We ran ωB97X-D3(BJ) on gas-phase CH4 activation by RhH(PF3)3 through oxidative addition to yield RhH2(CH3)(PF3)3 and found that its q_Hirshfeld(Rh) in the product is 0.10 e.
We ran ωB97X-D3(BJ) on the bimolecular gas-phase insertion step SiCl2 + RhCl(PF3)2 → Rh(SiCl3)(PF3)2 (remark: the bond is only partly broken in the product) and found that its q_Hirshfeld(Rh) in the product is -0.04 e and its q_Hirshfeld(Si) in the product is 0.20 e.